{"compound": "Ta substituting for Hf next to a S vacancy in free-standing monolayer 1T-HfS2", "method": "r²SCAN+rVV10", "remark": "depends on the cell's size; the carrier is lower when delocalised; such values missed their lab check", "transition level above valence band (0/-1) [eV]": 1.88, "transition level below conduction band (0/-1) [eV]": -0.26, "transition level relative to the vacuum level (0/-1) [eV]": -4.83, "transition level above valence band (-1/-2) [eV]": 2.46, "transition level below conduction band (-1/-2) [eV]": -0.83, "transition level relative to the vacuum level (-1/-2) [eV]": -4.25}
{"compound": "amorphous phase of In-Ga-Zn-O with 3:2:1 cation stoichiometry", "system": "O atom (bonded to 3 In and 1 Ga; 2.93 Å from the defect) at an O vacancy with one H 2.9 Å away (charge -1; as H on metal; the missing O was bonded to 1 In, 1 Ga and 2 Zn; the metals nearest to the vacant site are Ga at 1.7 Å, In at 1.9 Å, Zn at 2.2 Å, Zn at 2.3 Å and In at 3.6 Å)", "method": "HSE06 on r²SCAN geometries", "remark": "such values missed their lab check; a learned potential made the glass; it may ionize in a larger cell; metals trap two of the electrons, and in HSE06 such forms are almost never as stable as charge +1", "quadrupole coupling C_Q of ¹⁷O [MHz]": 1.38}
{"compound": "β-Ga2O3", "space_group": "C2/m", "system": "W on Ga's site, octahedral Ga site, charge +2, 1 unpaired electron", "method": "r²SCAN + T-matrix", "remark": "not checked against measurements; the defect's scattering is probably a little low; a charged defect's resonance can depend on the cell's size; leaves out scattering by the defect's spin or reorientation", "lowest resonant phonon-scattering frequency (sharp or broad, from the scattering phase shifts) [THz]": 2.4}
{"compound": "reaction Ru(cod)(CO)3(g) + 9/16 chd(g) → Ru(s) + 0.9062 cod(g) + 15/16 C6H6(g) + 3/2 CO2(g)", "system": "chd: 1,3-cyclohexadiene, cod: 1,5-cyclooctadiene", "method": "optB88-vdW//rev-vdW-DF2", "remark": "this method missed its lab check, putting depositions too far uphill", "electronic reaction energy [eV]": -1.14, "reaction free energy with each gas at 1 bar (200 °C) [eV]": -2.23, "reaction free energy with each gas at 1 bar (300 °C) [eV]": -2.45, "reaction free energy with each gas at 1 bar (400 °C) [eV]": -2.67}
{"compound": "O vacancy plus added NH near the interface between amorphous SiO2 and the amorphous InGaZnO4 beneath it", "system": "at a depth of 0.7 Å in amorphous InGaZnO4 from interface 2", "method": "DFT-r2SCAN", "remark": "one site in one model; a lower structure may be missing; not checked against measurements", "passivation reaction energy (negative if exothermic) exchanging atoms with N2 molecules and H2 molecules (Fermi level at mid-gap of amorphous InGaZnO4) [eV]": 0.66, "passivation reaction energy (negative if exothermic) from NH3, releasing H2 (Fermi level at mid-gap of amorphous InGaZnO4) [eV]": 1.65}
{"compound": "Ta at the Σ3 (112) symmetric tilt boundary with a [1-10] tilt axis in fcc iridium", "system": "substitutional (Ir replaced), solute loading 1.38 atoms per nm²", "method": "PBEsol + Landauer transport", "remark": "the same calculation in r2SCAN missed its lab check on pure metals' clean boundaries; the solute hardly binds there; the solute's site lies off the boundary plane; may not be converged", "specific resistance added to the clean boundary's [fΩ m²]": 0.069, "specific resistance [fΩ m²]": 0.631, "mean electron reflection probability [%]": 56.0, "Landauer conductance per area [×10¹⁵ S/m²]": 0.8862}
{"compound": "(100)-oriented Si slab with a 2×1 reconstruction and every dimer atom singly terminated by Cl", "system": "one impact of a neutral 50 eV Ar atom, incident at 30° from the normal, on a line that passes 1.64 Å from Cl 1.9 Å above the top and 1.67 Å from Si at the top, slab at 0 K, at the moment of the greatest force on the projectile", "method": "RPBE on r²SCAN geometries", "remark": "not checked against measurements; one trajectory, not a mean", "potential energy (relative to the slab at rest and the projectile far away) [eV]": 23.62}
{"compound": "macedonite (lead titanate)", "system": "Ir replacing Pb (Ir_Pb), Δμi = 0 for all elements, relative to the elemental phases", "method": "r²SCAN with HSE06 band edges", "remark": "not checked against measurements", "formation energy with Fermi level in mid gap [eV]": 3.55, "most stable charge with Fermi level in mid gap [e]": -1}